| compound | system | theory | remark | intrinsic coercive field from the maximum slope of the switching path, forward [MV/cm] | Ec,int from the path's maximum slope, backward direction [MV/cm] |
|---|---|---|---|---|---|
| polar o-phase HfO₂ with Zr on 50% of cation sites, the dopants occupying neighbouring cation planes one after another, perpendicular to the Pca2_1 c axis | stress-free, Hf16Zr16O64 cell, uniform polarization reversal with the polar and spacer layers swapping roles | r²SCAN+rVV10 | this method missed its lab check; another path to the same state is lower; real films switch at far lower fields | 17.0 | 16.9 |
| wz-Ga₀.₇₅Sc₀.₂₅N with a cation-site Al concentration of 50% | stress-free, one quasi-random Al24Sc12Ga12N48 cell, uniform polarization reversal through the layered hexagonal structure | LDA | the same calculation in r2SCAN+rVV10 missed its lab check; real films switch at far lower fields | 17.7 | 17.3 |
| polar o-ZrO₂ co-doped on the cation sublattice with Y (6.25%) and Ta (6.25%) | stress-free, one quasi-random Zr28Y2Ta2O64 cell, uniform polarization reversal through the tetragonal structure | PBEsol | the same calculation in r2SCAN+rVV10 missed its lab check; real films switch at far lower fields | 10.7 | 9.8 |
| polar orthorhombic (Pca21) Hf0.5Zr0.5O2 with Ce on 3.12% of the cation sites | stress-free, one quasi-random Zr16Hf15CeO64 cell, uniform polarization reversal with oxygen crossing the cation planes, through Pbcm | r2SCAN | the same calculation in r2SCAN+rVV10 missed its lab check; real films switch at far lower fields | 16.0 | 16.0 |